Calculated properties

We ran HISS on a (001)-oriented film of YAl (ca. 11 Å thick, outermost aluminum exchanged for silicon) and found that its work function Φ is 2.88 eV.

We ran r2SCAN on a V(Sr)⁰ center (16-fold site) in Sr₃Au₉Ag₂ in C2/m (calculated in a cell of 28 atoms) and found that its density of electronic states g(E) within roughly 0.4 eV on either side of the Fermi level is 0.280 states/eV per atom.

When the (110) surface of TiRhCoZn in F-43m (10.4 Å film) is calculated with HSE06, the work function Φ is 4.30 eV.

When TiNb3C2As2 in P3m1 is calculated with PBEsol, the density of electronic states g(E) within roughly 0.2 eV on either side of the Fermi level is 0.279 states/eV per atom, the modulus of rigidity (Hill average) is 137.7 GPa, the polycrystalline Young's modulus (Hill) is 340.0 GPa, the second-order elastic constant C11 is 359.0 GPa, the second-order elastic constant C12 is 114.3 GPa and the second-order elastic constant C13 is 154.1 GPa.